Simulation summary

## gas-phase reaction CoCp(CO) + SiH3NHSiH3 → CoH(N(SiH3)2)Cp(CO), second reactant: a molecular model of an imide bridge; surface modeled: silicon nitride
r²SCAN-D4//ωB97X-D3(BJ) results
remark: not checked against measurements
transition-state enthalpy relative to the separated reactants at 298 K for the triplet pathway: 94.3 kJ mol⁻¹

## amorphous In-Zn oxide (In:Zn = 1:5), O atom (bonded to 5 Zn at 1.90 to 2.29 Å), defect-free, quenched sample 2
LAK on r²SCAN geometries results
remark: such values missed their lab check; a learned potential made the glass
¹⁷O quadrupolar coupling constant C_Q: 1.26 MHz

## gas-phase reaction Bi(OMe)3 → BiH(OMe)2 + HCHO
PBE0-D3(BJ) results
remark: not checked against measurements
molar enthalpy of reaction, Δ_rH_m, at 298 K: 132.5 kJ mol⁻¹
ΔS_rxn at 298 K and 1 bar: 161 J/(mol K)

## reaction Rh(hfac)* → Rh* + hfac* on Rh(111), hfac: hexafluoroacetylacetonate
optB88-vdW//rev-vdW-DF2 results
remark: the same calculation in rev-vdW-DF2 missed its lab check
barrier height from the adsorbed reactant to the transition state: 0.41 eV

## the gas-phase dissociative electron attachment e⁻ + Si(GeH3)Cl3 → Si(GeH3)Cl2⁻ + Cl
r²SCAN-D4//ωB97X-D3(BJ) results
remark: not checked against measurements
thermochemical threshold at 0 K: 2.11 eV

## gaseous TiCl3(NEtMe), name: trichloro(ethylmethylamido)titanium
B2GP-PLYP-D3(BJ)//ωB97X-D3(BJ) results
remark: not checked against measurements; the ion is at best metastable
IE_ad: 8.68 eV

## gaseous Me2S, name: dimethyl sulfide
binary-encounter-Bethe (BEB) theory on Hartree-Fock orbitals with an ωB97M-V threshold results
remark: not checked against measurements
peak position of the electron-impact ionization cross section: 68 eV

## one Ca atom on free-standing graphene with a divacancy whose 4 rim atoms are replaced by N, where it lands, in a periodic sheet of 70 atoms
r²SCAN+rVV10 results
work function on the side with the atom: 3.37 eV

## non-crystalline In-Ga oxide of metal composition In:Ga = 1:5, Ga atom (bonded to 4 O and 1 H; to 4 O without the defect; 2.04 Å from the defect) at an O vacancy holding one H (charge -1; as H on metal; the missing O was bonded to 3 Ga; nearest metals Ga at 2.1 Å, Ga at 2.2 Å, Ga at 2.3 Å, Ga at 3.1 Å and Ga at 3.7 Å)
HSE06 on r²SCAN geometries results
remark: such values missed their lab check; a learned potential made the glass; metals trap two of the electrons, and in HSE06 such forms are almost never as stable as charge +1; includes a lasting rearrangement of the glass
C_Q(⁷¹Ga): 19.6 MHz

## TiSi2 (Fddd), dissolved Fe, rich limits set by the pure elements or spontaneous vacancies, ignoring other compounds
PBEsol on r²SCAN geometries results
remark: not checked against measurements
equilibrium interstitial diffusion activation energy Q in the Ti-rich limit, measured from its lowest-energy site: 2.19 eV
equilibrium interstitial diffusion activation energy Q in the Si-rich limit, measured from its lowest-energy site: 3.54 eV

## interfacial Co at coincident Cu(111)/Ti(0001), areal solute density 1/0.66 nm⁻², commensurate 4:3 surface cells, θ = 30°, ε(Ti) = -0.6%, -0.6%
RPBE results
remark: the same calculation in r2SCAN missed its lab check; an idealized interface, with no sites tried inside the Ti; the conductor would break within itself first
Rice-Wang ΔW_sep per solute, solute retained on the cleaved Cu surface (< 0 embrittling): 0.51 eV

## dissociative ionization of gaseous CF3CHFCF3 by electron impact to give CF3CHF + CF3⁺ + 2 e⁻, parent molecule: 1,1,1,2,3,3,3-heptafluoropropane
ωB97M-V//ωB97X-D3(BJ) results
thermochemical threshold at 0 K: 12.92 eV

## Mo(110)-(2×1)-O (θ = 1/2, 3-fold hollow sites), Si atom (bonded to 2 H and 2 I) of intact adsorbed SiH2I2, θ = 0.89 nm⁻²
r²SCAN ΔSCF on r²SCAN+rVV10 geometries results
remark: not checked against measurements; at best metastable, as a reacted form is lower
Si 2p3/2 core-level shift relative to Si bonded to 2 H and 2 I in gas-phase SiH2I2 after adding the work function of the adsorbate-free surface: -1.52 eV
Si 2p3/2 core-level shift excluding final-state screening (vs. Si coordinated to 2 H and 2 I in SiH2I2 gas, adsorbate-free substrate work function added): 1.00 eV
final-state (screening) part of the Si 2p3/2 shift (relative to Si bonded to 2 H and 2 I in gaseous SiH2I2, after adding the adsorbate-free surface's work function): -2.52 eV

## amorphous Al2O3 surface with an OH density of 7.2 nm⁻², SiH4 adsorbed, A = 1.11 nm² per cell
transition-state theory on ωB97M-V//r²SCAN+rVV10 results
remark: not checked against measurements; includes a surface proton's move; one patch of a glass that a learned potential made; the slab has a lower form
Ea(molecular desorption, 250 °C) in the Arrhenius rate law: 0.38 eV
150 °C rate constant for desorption as the intact molecule, as log10(k/s⁻¹): 10.1
250 °C rate constant for desorption as the intact molecule, as log10(k/s⁻¹): 11.0
350 °C rate constant for desorption as the intact molecule, as log10(k/s⁻¹): 11.6
450 °C rate constant for desorption as the intact molecule, as log10(k/s⁻¹): 12.0

## clean W(110), Cl atom (bonded to 3 W of the surface; one of 4 alike) of the adsorbed product of the step MoCl3* → MoCl2* + Cl* (earlier: MoCl5 dissociates at its bond to Cl, then the fragment gives Cl to the face), θ = 0.88 nm⁻²
r²SCAN+rVV10 results
remark: one Cl had left the Mo atom beforehand, which the equation doesn't show; the product may have lower forms
minimum adsorbate–substrate bond length d(Cl–W): 2.52 Å
length of the longest bond from chlorine to surface tungsten: 2.60 Å
Δz above the uppermost heavy atom of the adsorbate-free surface: 2.0 Å

## amorphous Ta2O5 surface with an OH density of 4.7 nm⁻², reaction O-H* + HfCp(OMe)3 → O-Hf(C5H5)(OMe)2* + MeOH (HfCp(OMe)3 = (cyclopentadienyl)trimethoxohafnium), A = 1.27 nm² per cell
ωB97M-V//r²SCAN+rVV10 results
remark: r2SCAN+rVV10 missed its lab check on barriers; one patch of a glass that a learned potential made; the slab has a lower form
apparent barrier (transition state vs. separated reactants): -1.75 eV

## otherwise clean GaN(10-10), reaction NH2* → NH* + H* (decomposition of an adsorbed fragment; the group's H moves to a surface N atom that is three or more bonds from its site, and its N atom bonds to a surface Ga atom that is two bonds from its site) at two bonded surface atoms (Ga-NH2 and N-H), 1.32 nm² cell
HSE06-D3(BJ)//r²SCAN+rVV10 results
remark: r2SCAN+rVV10 missed its lab check on barriers
activation energy from an intermediate: 1.55 eV
reverse activation barrier Ea(rev): 1.16 eV

## gaseous SO2F, name: fluorodioxosulfur
ωB97M-V//ωB97X-D3(BJ) results
remark: not checked against measurements
VIE: 11.90 eV
IE_ad: 10.63 eV
EA_vert: 3.05 eV
vertical photodetachment energy of the anion: 4.46 eV

## an isolated pair of neutral Ba and Hf atoms, lowest electronic state found, relative to the separate atoms
scalar-relativistic Hartree-Fock results
remark: not checked against measurements
interaction energy at a separation of 0.4 Å: 8523.9 eV
interaction energy at a separation of 0.45 Å: 5883.1 eV
interaction energy at a separation of 0.5 Å: 4198.4 eV
interaction energy at a separation of 0.6 Å: 2296.6 eV
interaction energy at a separation of 0.7 Å: 1317.8 eV
interaction energy at a separation of 0.8 Å: 787.6 eV

## two-atom system of uncharged F and Co in free space, lowest-lying state found, measured from the free-atom dissociation limit
scalar-relativistic CCSD(T) results
remark: not checked against measurements
interaction energy at a separation of 0.9 Å: 49.52 eV
interaction energy at a separation of 1 Å: 28.10 eV
interaction energy at a separation of 1.1 Å: 14.56 eV
interaction energy at a separation of 1.2 Å: 6.289 eV
interaction energy at a separation of 1.3 Å: 1.355 eV
interaction energy at a separation of 1.4 Å: -1.465 eV

## palladium silicide (#189), substrate-free layer, 0.19 nm thick, parallel to the (0001) plane, 1 atomic layer, both faces Pd/Si-terminated and cut 1.75 Å above the next Pd/Si layer, 300 K, current along [11-20]
RPBE on rescaled r²SCAN geometries results
remark: not checked against measurements
ballistic conductance per unit width at E − EF = -0.2 eV: 2.43 G₀/nm
ballistic conductance per unit width at E − EF = -0.1 eV: 2.64 G₀/nm
ballistic conductance per unit width at E − EF = +0.1 eV: 3.64 G₀/nm
ballistic conductance per unit width at E − EF = +0.2 eV: 4.03 G₀/nm

## two-atom system of uncharged Ba and Au in free space, lowest electronic state identified
scalar-relativistic r²SCAN results
E(HOMO) at a distance of 0.4 Å: -4.27 eV
E(HOMO) at a distance of 0.45 Å: -4.53 eV
E(HOMO) at a distance of 0.5 Å: -3.90 eV
E(HOMO) at a distance of 0.6 Å: -4.16 eV
E(HOMO) at a distance of 0.7 Å: -2.16 eV
E(HOMO) at a distance of 0.8 Å: -3.24 eV

## wurtzite beryllium oxide, H_i center, 1E20 defects/cc, defect charge -1, free-carrier scattering off
HSE06 (partly with r²SCAN force constants) + T-matrix and Boltzmann transport results
remark: the same calculation in r2SCAN missed its lab check on dopants that give free carriers; the defect's scattering is probably a little low
lattice thermal conductivity perpendicular to the c axis at 300 K: 205 W/m·K
lattice thermal conductivity along the c axis at 300 K: 213 W/m·K

## gas-phase reaction SeH(NMe2) → Se + HNMe2
ωB97M-V//PBE0-D3(BJ) results
remark: not checked against measurements; the products need a change of spin
one-step enthalpic barrier at 298 K: 141.5 kJ mol⁻¹
Gibbs activation energy of the one-step reaction at 298 K and 1 bar: 143 kJ mol⁻¹
Gibbs activation energy of the one-step reaction at 500 K and 1 bar: 143 kJ mol⁻¹
Gibbs activation energy of the one-step reaction at 700 K and 1 bar: 145 kJ mol⁻¹